First-principles data

amorphous SiO2 with 4.1 OH per nm², band of the C-C stretch of CH bonded to two C (mixed with the skeletal bend at CH bonded to two C; bend of CH bonded to two C; the 4th highest in wavenumber of 4 such; one mode per cell) at the reacting site after the step O-H* + SiPh(OMe)3 → O-SiPh(OMe)2* + MeOH, 1.5 nm² cell by r²SCAN+rVV10 (remark: not checked against measurements; one small patch, and a learned potential made the glass; the product may have lower forms) => IR intensity per cell from the dynamic dipole normal to the surface 0.9 km/mol
otherwise H-passivated (111) surface of Si, band of the scissor of PH2 bonded to Si (one mode per cell) at the reacting site after the step PH3(g) → PH2* + H* (at two neighbouring top atoms (bare Si and bare Si)), simulation cell of 1.2 nm² by DFT-PBEsol (remark: not checked against measurements; the product may have lower forms; rough, from few k-points) => per-cell infrared absorption intensity summed over x and y in the surface plane 5.8 km/mol